First-principles data

With r2SCAN meta-GGA, we obtain for Sc2N in R-3m an optical dielectric constant (real part, 633 nm) of 0.68 and an imaginary dielectric function ε2(633 nm) of 6.4. With r2SCAN meta-GGA, we obtain for Mg3Zn2Al in No. 227 an optical dielectric constant (real part, 633 nm) of -29 and an imaginary dielectric function ε2(633 nm) of 27.